Computed values

Within r2SCAN+D3(BJ), SrSb₃ (C2/m) is found to have a volume of 33 Å³/atom.
In₄PAsSb₂ (R3m) (external pressure of 2 GPa) was studied in DFT-LDA, where its volume equals 29 Å³/atom.